DFT results

When MnTaWO6 in P42nm is calculated with r²SCAN+U, the rigidity modulus is 87.7 GPa, the modulus of elasticity in tension is 229 GPa, the negative ratio of transverse to axial strain is 0.31, the crystal density is 8.16 g cm⁻³, the B is 195 GPa and the universal anisotropy factor A_U is 0.98.
We ran r²SCAN+rVV10 on GaNb4Te4Se4 in F-43m, cubic and found that its stiffness matrix element C11 is 96.5 GPa, its stiffness matrix element C12 is 43.2 GPa and its stiffness matrix element C44 is 28.7 GPa.
When W2O2Te3Se4Cl8 in Cc, monoclinic is calculated with r²SCAN+U+rVV10, the W spin moment magnitude (with SOC) is 0.33 μ_B and the spin contribution to the total magnetic moment with SOC is 1.96 μB per formula unit.
We ran r2SCAN meta-GGA on Sc6RuGa2 in P-62m, hexagonal and found that its EFG tensor eigenvalue V_zz for Ru is 9.24 ×10²¹ V/m², its asymmetry parameter of the electric field gradient at Ru is 0.00, its Ru NQCC (absolute value) is 103 MHz, its position of the highest-frequency peak in the ruthenium NQR spectrum is 30.8 MHz, its EFG tensor eigenvalue V_zz for Ga is 8.90 ×10²¹ V/m² and its asymmetry parameter of the electric field gradient at Ga is 0.00.
When potassium hexachlorotantalate(V) (KTaCl6) in C2/c, monoclinic is calculated with r²SCAN+SOC, the energy separation of the spin-split valence bands is 0.00 meV, the valence-band spin-splitting constant is 0.00 eV Å, the spin splitting of the conduction band is 0.00 meV and the conduction-band spin-splitting constant α is 0.00 eV Å.
When LiSr2ReO6 in I4/m, tetragonal is calculated with r2SCAN meta-GGA, the energy separation between the two highest valence bands is 0.00 eV.
We ran r²SCAN+U on alluaudite Na2Fe3(PO4)3 and found that its CBM effective mass is 15.00 m_0.
When CrNi6Cu in P4/mmm is calculated with r2SCAN meta-GGA, the formation energy is 0.03 eV/atom.